DFT results

With rev-vdW-DF2, we obtain for atomic F adsorbed on Mo(110) precovered with 23.2 B per nm² (1.12 nm² cell) an adsorbate net charge from Bader charge analysis of -0.82 e, an adsorption-induced work function shift Δφ of 0.07 eV and a highest adsorbate normal-mode frequency (harmonic approximation) of 709 cm^-1.
With r2SCAN+rVV10, we obtain for SiH2Cl2 adsorbed on Si(111), with one CH3 on each top Si atom (coverage 0.87 per nm², intact) a Q$_{Bader}$(adsorbate), net of 0.00 e and a VL shift upon adsorption of -0.11 eV.
Calculations on SiH$_{2}$OH(ads) on Ru(10$\bar{1}$1) with rev-vdW-DF2 (remark: some starts fell apart, so it may be short-lived) yield an adsorbate net charge from Bader charge analysis of 0.22 e, an adsorbate-induced work function change, one adsorbate per 0.93 nm² of -0.26 eV and a highest adsorbate normal-mode frequency (harmonic approximation) of 3718 cm^-1.
With rev-vdW-DF2, we obtain for Ir(cyclo[C(CH2)CHCHCHCH])(chd) adsorbed on Ir(111) (chd: 1,3-cyclohexadiene) an adsorbate net charge from Bader charge analysis of 0.08 e, an adsorbate-induced work function change, one adsorbate per 1.61 nm² of -1.31 eV and a highest adsorbate normal-mode frequency (harmonic approximation) of 3078 cm^-1.
Calculations on pyridine adsorbed on dried amorphous SiO2, with strained, exposed Si and 1.4 free OH per nm² (molecular adsorption, coverage 0.69 nm⁻²) with r2SCAN+rVV10 (remark: one small patch, and a learned potential made the glass; the surface is metastable, as it has a lower form) yield a Q$_{Bader}$(adsorbate), net of 0.07 e and a VL shift upon adsorption of -1.39 eV.
With r2SCAN+rVV10, we obtain for atomic O on unsupported 1L MoS$_{2}$ (θ = 0.72 nm⁻²) a Q$_{Bader}$(adsorbate), net of -1.22 e, a VL shift upon adsorption of 0.28 eV and an absolute net spin population of the adsorbate from Hirshfeld analysis of 0.00 μ_B.
With rev-vdW-DF2, we obtain for CF$_{3}$C(O)$_{2}$CHC(O)CF$_{2}$O(ads) on Cu(111) an adsorbate net charge from Bader charge analysis of -2.29 e, an adsorbate-induced work function change, one adsorbate per 1.41 nm² of 0.90 eV and a highest adsorbate normal-mode frequency (harmonic approximation) of 3079 cm^-1.
With r2SCAN+rVV10, we obtain for CH4 adsorbed on bare Al(111) (coverage 0.91 per nm², intact) (remark: some Bader basins are ill defined) a Q$_{Bader}$(adsorbate), net of -0.02 e.
Calculations on Cl-precovered Rh(111) (6.0 Cl per nm²) with adsorbed SiH$_{3}$ (supercell area of 1.01 nm²) with rev-vdW-DF2 (remark: a bond is so stretched that an adsorbate may be little more than its pieces; an adsorbed state may be short-lived) yield an adsorbate net charge from Bader charge analysis of 0.95 e, an adsorption-induced work function shift Δφ of -0.02 eV and a highest adsorbate normal-mode frequency (harmonic approximation) of 2173 cm^-1.
With rev-vdW-DF2, we obtain for SiICH3 adsorbed on Si/Ti-terminated Ti5Si3(0001) (remark: the program warned about an electronic state) an adsorbate net charge from Bader charge analysis of -0.91 e, an adsorbate-induced work function change, one adsorbate per 1.44 nm² of 0.06 eV and a highest adsorbate normal-mode frequency (harmonic approximation) of 3036 cm^-1.
With r2SCAN+rVV10, we obtain for MeNCH2 adsorbed on hydroxylated α-Al2O3(0001), with 15.3 bridging OH per nm² (coverage 0.73 per nm², intact) a Q$_{Bader}$(adsorbate), net of 0.04 e and a VL shift upon adsorption of -0.45 eV.
Calculations on SiMe2(NMe2)2 adsorbed on bare monoclinic HfO2(-111) (molecular adsorption, coverage 0.76 nm⁻²) with r2SCAN+rVV10 (remark: at best metastable, as a reacted form is lower in r2SCAN+rVV10) yield a Q$_{Bader}$(adsorbate), net of 0.08 e and a VL shift upon adsorption of -1.12 eV.
Calculations on Ti(NH$_{3}$)Cl on N/Ti-terminated TiN(100) with rev-vdW-DF2 yield an adsorbate net charge from Bader charge analysis of 0.36 e, an adsorbate-induced work function change, one adsorbate per 1.07 nm² of -0.34 eV and a highest adsorbate normal-mode frequency (harmonic approximation) of 3397 cm^-1.